| Compound | Symmetry | Case | Theory | Remark | Result |
|---|---|---|---|---|---|
| amorphous Ga-Zn-O with Ga:Zn = 2:1 | - | Ga atom (bonded to 4 O; 3.81 Å from the defect) at an O vacancy (charge +2; the missing O was bonded to 2 Ga and 1 Zn; nearest metals Ga at 2.0 Å, Ga at 2.4 Å, Zn at 2.9 Å, Ga at 3.0 Å and Zn at 3.7 Å) | LAK on r2SCAN geometries | such values missed their lab check; a learned potential made the glass; includes a lasting rearrangement of the glass | quadrupole coupling C_Q of ⁷¹Ga 22.5 MHz |
| (0001) surface of β-Si3N4 covered by 6.0 NH2 and 6.0 NH per nm² | - | reaction N-SiH2(NEt2)* + NH2 → N-SiH2(NH2)* + NEt2 (ligand's substitution by a radical; following N-H* + SiH2(NEt2)2 → N-SiH2(NEt2)* + HNEt2; the grafted Si is bonded to one NH of the surface), 1.50 nm² surface cell | r2SCAN+rVV10 | - | Bader charge of the reacting Si atom at the transition state 3.04 e |
| Mo(110) covered by half a monolayer of O in 3-fold hollow sites with (2×1) periodicity | - | band of the scissor of NH2 bonded to Mo and N (one mode per cell) at the reacting site after the step N2H4 → NHNH2* + H* (N2H4 dissociates at a bond to H), cell area 1.1 nm² | rev-vdW-DF2 | such values missed their lab check in r2SCAN+rVV10; the product may have lower forms | harmonic wavenumber 1558 cm-1 |
| α-Al2O3 | R-3c | Ni on Al's site, charge 0, spin 1/2, about C1 symmetry, nucleus: Ni with 6 O at 1.87 to 2.01 Å, part of the defect and with the most spin | HSE | transition-metal guests' couplings missed their lab check; much of the isotropic part may be the PAW potential's error; the orbital term is left out, and may be large | principal ⁶¹Ni hyperfine value (smallest in size) -22.0 MHz; principal ⁶¹Ni hyperfine value (middle in size) 24.2 MHz; principal ⁶¹Ni hyperfine value (largest in size) 227 MHz; core-polarization part of the isotropic ⁶¹Ni hyperfine coupling 86.8 MHz |